At the DFT-r2SCAN level, the 99 O atoms in amorphous In-Ga-Zn oxide (In:Ga:Zn = 1:2:1) (defect-free, quenched sample 7) (remark: not checked against measurements; a learned potential made the glass) shows a standard deviation of the initial-state O 1s core-level shift across atoms of 0.36 eV, a most negative O 1s core-level binding-energy shift from the average (initial-state approximation) of -0.72 eV and a maximum initial-state O 1s binding-energy shift relative to the mean over these atoms of 0.83 eV.

At the DFT-HSE06 level, a defect pair of a nitrogen dopant on an oxygen site and a nitrogen dopant on an oxygen site in monoclinic zirconia (charge +1, spin 1/2, on the O site with 3 Zr at a mean 2.09 Å and the O site with 3 Zr at a mean 2.09 Å, about C1 symmetry, nucleus: Zr with 6 O at 2.04 to 2.30 Å and 1 N at 2.22 Å, 3.07 Å from the atom with the most spin) (remark: the isotropic part is numerically unsure by about 3 MHz; the isotropic part lacks core polarization) shows a ⁹¹Zr hyperfine interaction tensor eigenvalue closest to zero of -48.0 MHz, an intermediate-magnitude principal value of the ⁹¹Zr hyperfine tensor of -49.6 MHz and a ⁹¹Zr principal hyperfine coupling constant of largest magnitude of -70.6 MHz.

According to DFT-r2SCAN, a defect pair of a lithium dopant on a gallium site and an iron dopant on a gallium site in GaN (gallium nitride) (charge -2, Cs symmetry, local vibrational mode: the 6th highest of 9, mainly a stretch of N-Li, in a phonon gap) (remark: its lab check passed, but had no case like this) has a harmonic isotope shift for ⁷Li → ⁶Li substitution at the defect Li site of 26.0 1/cm and an isotopic shift in harmonic frequency on replacing ¹⁴N with ¹⁵N at a site 2.05 Å from the defect's Li of -6.8 1/cm.

According to DFT-r2SCAN, an O atom (bonded to 1 In and 3 Zn; 2.99 Å from the defect) at an O vacancy with one H 2.6 Å away (charge -1; as H on metal; the missing O was bonded to 2 In and 1 Zn; the metals nearest to the vacant site are Zn at 1.7 Å, In at 1.7 Å, In at 1.9 Å, In at 3.2 Å and Zn at 3.7 Å) in amorphous ternary oxide containing indium and zinc in a mole ratio of 1 to 2 (remark: such values missed their lab check; a learned potential made the glass; metals trap two of the electrons, and in HSE06 such forms are almost never as stable as charge +1) has a NQCC C_Q for ¹⁷O of -2.40 MHz and a quadrupole asymmetry parameter η of 0.84.

According to HSE06-D3(BJ)//r2SCAN+rVV10, the reaction SiH3* + H* → SiH2* + H2(g) (elimination from an adsorbed fragment; the group's H leaves with the other site's H) at the two atoms of one dimer (Si-SiH3 and Si-H) on 3C-SiC(001) (2×1), H-covered apart from the site (A = 1.52 nm² per surface cell) (remark: not checked against measurements) has a reaction energy to separated products at the most favorable site found of 1.98 eV.

According to DD-RSH-CAM, Rh on Al's site in AlSb (F-43m) (remark: spin-orbit coupling matters here, and is left out; less sure for a partly filled d or f shell) has a (0/1+) thermodynamic transition level above the valence band edge of 0.40 eV, a (0/1+) thermodynamic transition level below the conduction band edge of 1.39 eV, a (1−/0) thermodynamic transition level above the valence band edge of 0.66 eV, a (1−/0) thermodynamic transition level below the conduction band edge of 1.13 eV, a (2−/1−) thermodynamic transition level above the valence band edge of 1.25 eV and a (2−/1−) thermodynamic transition level below the conduction band edge of 0.54 eV.

At the DFT-r2SCAN level, an O atom (bonded to 1 Ga and 2 Zn; 2.86 Å from the defect) at an O vacancy (charge 0; the missing O was bonded to 1 Ga and 2 Zn; nearest metals Ga at 1.5 Å, Zn at 1.5 Å, Zn at 2.2 Å, Zn at 3.2 Å and Zn at 3.6 Å) in amorphous ternary oxide containing gallium and zinc in a mole ratio of 1 to 5 (remark: not checked against measurements; a learned potential made the glass; with the core hole its sign may differ) shows an initial-state O 1s core-level shift (CLS) from the mean O binding energy in the defect-free film of -0.17 eV and a defect-induced initial-state shift in the O 1s binding energy of the same atom of -0.03 eV.

At the DFT-HSE06 level, Bi on Ge's site next to a vacancy of Ge in diamond-cubic Ge (Fd-3m) (in its lowest form at each charge) shows a ΔE_form at ε_vol = -1.5% (hydrostatic), q = -2, EF at VBM of -35 meV, a ΔE_form at ε_vol = +1.5% (hydrostatic), q = -2, EF at VBM of 20 meV, a change in defect formation energy at -2% biaxial strain in the (001) plane, most favorable orientation, charge state -2, Fermi level at the VBM of -392 meV, a change in defect formation energy at +2% biaxial strain in the (001) plane, most favorable orientation, charge state -2, Fermi level at the VBM of -408 meV, a strain-induced shift in formation energy for the lowest-energy defect orientation, uniaxial stress along [110], -1% strain, q = -2, EF = E_VBM of -186 meV and a strain-induced shift in formation energy for the lowest-energy defect orientation, uniaxial stress along [110], +1% strain, q = -2, EF = E_VBM of -124 meV.